Simulation summary

DFT (r2SCAN) gives an In atom (bonded to 4 O; to 5 O without the defect; 2.50 Å from the defect) at an O vacancy (charge +2; the missing O was bonded to 4 In; nearest metals In at 2.2 Å, In at 2.5 Å, In at 2.6 Å, In at 2.7 Å and In at 3.1 Å) in amorphous In-Ga-Zn oxide (In:Ga:Zn = 3:1:1) (remark: such values missed their lab check, which had only other elements; a learned potential made the glass) a ¹¹⁵In nuclear quadrupole coupling constant (C_Q) of 309 MHz and a ηQ of 0.72.
r²SCAN with semicore states gives an In atom (bonded to 5 O at 2.08 to 2.27 Å) in non-crystalline In-Zn oxide of metal composition In:Zn = 1:1 (pristine, quenched model 6) (remark: such values missed their lab check, which had only other elements; a learned potential made the glass) a ¹¹⁵In nuclear quadrupole coupling constant (C_Q) of -177 MHz.
HSE06 on r²SCAN geometries predicts that an In atom (bonded to 5 O; to 6 O without the defect; 2.67 Å from the defect) at an O vacancy with one H 3.6 Å away (charge -1; as H on metal; the missing O was bonded to 2 In, 1 Ga and 1 Zn; the metals nearest to the vacant site are Zn at 1.8 Å, In at 1.8 Å, Zn at 2.5 Å, In at 2.7 Å and In at 3.5 Å) in a-In–Ga–Zn–O with cation ratio In:Ga:Zn = 4:1:1 (remark: such values missed their lab check, which had only other elements; a learned potential made the glass; it may ionize in a larger cell; metals trap two of the electrons, and in HSE06 such forms are almost never as stable as charge +1) has a ¹¹⁵In nuclear quadrupole coupling constant (C_Q) of 216 MHz.
LAK on r²SCAN geometries predicts that an In atom (bonded to 5 O; 3.75 Å from the defect) at interstitial H (charge -1; as a hydroxyl; nearest metals In at 2.5 Å, In at 2.6 Å, In at 2.6 Å, In at 2.8 Å and In at 2.9 Å) in non-crystalline In-Zn oxide of metal composition In:Zn = 5:1 (remark: such values missed their lab check, which had only other elements; a learned potential made the glass; it may ionize in a larger cell; metals trap two of the electrons, and in HSE06 such forms are almost never as stable as charge +1) has a ¹¹⁵In nuclear quadrupole coupling constant (C_Q) of -231 MHz.
DFT (r2SCAN) gives an In atom (bonded to 5 O; to 6 O without the defect; 3.03 Å from the defect) at an O vacancy holding two H (charge 0; as two H on metals; the missing O was bonded to 4 In; nearest metals In at 1.7 Å, In at 2.4 Å, In at 2.4 Å, In at 2.8 Å and Zn at 3.7 Å) in non-crystalline In-Zn oxide of metal composition In:Zn = 2:1 (remark: such values missed their lab check, which had only other elements; a learned potential made the glass; includes a lasting rearrangement of the glass; the sign means little, as η is near 1) a ¹¹⁵In nuclear quadrupole coupling constant (C_Q) of -181 MHz and a ηQ of 0.94.
LAK on r²SCAN geometries gives an In atom (bonded to 6 O; 3.77 Å from the defect) at an O vacancy (charge 0; the missing O was bonded to 2 Ga and 1 Zn; nearest metals Ga at 1.3 Å, Zn at 1.9 Å, Ga at 2.7 Å, Zn at 2.8 Å and In at 3.4 Å) in amorphous In-Ga-Zn oxide (In:Ga:Zn = 2:1:2) (remark: such values missed their lab check, which had only other elements; a learned potential made the glass; includes a lasting rearrangement of the glass) a ¹¹⁵In nuclear quadrupole coupling constant (C_Q) of -93 MHz.
HSE06 on r²SCAN geometries gives an In atom (bonded to 6 O; 3.62 Å from the defect) at an O vacancy holding two H (charge 0; as two H on metals; the missing O was bonded to 1 In and 2 Ga; nearest metals Ga at 2.0 Å, Ga at 2.1 Å, In at 2.4 Å, In at 2.9 Å and Ga at 3.6 Å) in amorphous In-Ga oxide (In:Ga = 2:1) (remark: such values missed their lab check, which had only other elements; a learned potential made the glass; the sign means little, as η is near 1) a ¹¹⁵In nuclear quadrupole coupling constant (C_Q) of -247 MHz.
DFT (r2SCAN) predicts that an In atom (bonded to 5 O; 3.19 Å from the defect) at an O vacancy holding one H (charge +1; as H on metal; the missing O was bonded to 2 In and 1 Ga; nearest metals In at 1.8 Å, In at 2.2 Å, Ga at 2.8 Å, In at 3.2 Å and In at 3.6 Å) in a-In–Ga–Zn–O with cation ratio In:Ga:Zn = 10:1:1 (remark: such values missed their lab check, which had only other elements; a learned potential made the glass) has a ¹¹⁵In nuclear quadrupole coupling constant (C_Q) of -294 MHz and a ηQ of 0.22.
LAK on r²SCAN geometries predicts that an In atom (bonded to 6 O at 2.12 to 2.36 Å) in non-crystalline In-Ga oxide of metal composition In:Ga = 3:1 (pristine, quenched model 5) (remark: such values missed their lab check, which had only other elements; a learned potential made the glass) has a ¹¹⁵In nuclear quadrupole coupling constant (C_Q) of -154 MHz.
DFT (r2SCAN) gives an In atom (bonded to 6 O; 3.80 Å from the defect) at an O vacancy holding one H (charge +1; as H on metal; the missing O was bonded to 2 In and 2 Ga; nearest metals Ga at 1.9 Å, In at 2.3 Å, Ga at 2.5 Å, In at 2.8 Å and Ga at 3.6 Å) in a-In–Ga–Zn–O with cation ratio In:Ga:Zn = 2:3:1 (remark: such values missed their lab check, which had only other elements; a learned potential made the glass) a ¹¹⁵In nuclear quadrupole coupling constant (C_Q) of 203 MHz and a ηQ of 0.33.
LAK on r²SCAN geometries gives an In atom (bonded to 6 O at 2.14 to 2.24 Å) in non-crystalline In-Zn oxide of metal composition In:Zn = 1:2 (pristine, quenched model 5) (remark: such values missed their lab check, which had only other elements; a learned potential made the glass) a ¹¹⁵In nuclear quadrupole coupling constant (C_Q) of -137 MHz.
r²SCAN with semicore states gives an In atom (bonded to 6 O at 2.08 to 2.53 Å) in a-In–Ga–Zn–O with cation ratio In:Ga:Zn = 3:2:1 (pristine, quenched model 7) (remark: such values missed their lab check, which had only other elements; a learned potential made the glass) a ¹¹⁵In nuclear quadrupole coupling constant (C_Q) of 250 MHz.
HSE06 on r²SCAN geometries gives an In atom (bonded to 6 O; to 7 O without the defect; 2.34 Å from the defect) at an O vacancy holding one H (charge +1; as H on metal; the missing O was bonded to 1 In and 2 Ga; nearest metals Ga at 1.8 Å, In at 2.3 Å, Zn at 2.8 Å, Zn at 2.8 Å and Zn at 3.1 Å) in a-In–Ga–Zn–O with cation ratio In:Ga:Zn = 1:2:1 (remark: such values missed their lab check, which had only other elements; a learned potential made the glass; the sign means little, as η is near 1) a ¹¹⁵In nuclear quadrupole coupling constant (C_Q) of -130 MHz.
r²SCAN with semicore states predicts that an In atom (bonded to 5 O at 2.06 to 2.24 Å) in non-crystalline In-Ga oxide of metal composition In:Ga = 1:1 (pristine, quenched model 5) (remark: such values missed their lab check, which had only other elements; a learned potential made the glass) has a ¹¹⁵In nuclear quadrupole coupling constant (C_Q) of 261 MHz.
DFT (r2SCAN) gives an In atom (bonded to 5 O; 2.48 Å from the defect) at interstitial H (charge -1; as a hydroxyl; nearest metals Zn at 2.3 Å, Zn at 2.4 Å, In at 2.5 Å, Zn at 2.7 Å and Ga at 2.8 Å) in a-In–Ga–Zn–O with cation ratio In:Ga:Zn = 5:1:3 (remark: such values missed their lab check, which had only other elements; a learned potential made the glass; the structure isn't a minimum in HSE06; it may ionize in a larger cell; metals trap two of the electrons, and in HSE06 such forms are almost never as stable as charge +1; includes a lasting rearrangement of the glass) a ¹¹⁵In nuclear quadrupole coupling constant (C_Q) of -214 MHz and a ηQ of 0.48.
DFT (r2SCAN) gives an In atom (bonded to 5 O and 1 H; to 6 O without the defect; 1.88 Å from the defect) at an O vacancy with two H 3.6 and 3.9 Å away (charge +2; as one H on metal and a hydroxyl; the missing O was bonded to 1 In and 3 Zn; the metals nearest to the vacant site are Zn at 1.7 Å, Zn at 2.2 Å, Zn at 2.2 Å, In at 2.5 Å and Zn at 3.0 Å) in a-In–Ga–Zn–O with cation ratio In:Ga:Zn = 2:1:3 (remark: such values missed their lab check, which had only other elements; a learned potential made the glass) a ¹¹⁵In nuclear quadrupole coupling constant (C_Q) of -75 MHz and a ηQ of 0.83.